DFT results

hafnium(IV) oxide (HfO2), lattice O atom given an initial recoil energy, monoclinic baddeleyite structure, axes a < b < c, β = 99°, bonded to 3 Hf, 192-atom cell at 0 K, kicked along [-1 -0.35 0.36], 68° from pointing at a bonded neighbour, on a line that passes 0.8 Å from the Hf atom 3.5 Å ahead, one trajectory after a recoil of 35.7 eV by r2SCAN molecular dynamics => number of surviving Hf vacancies 0.00, number of surviving O vacancies 1, total number of atoms left in interstitial, off-lattice or antisite positions 1, number of same-species replacements 1, final PKA distance d_final from its starting site 3.6 angstrom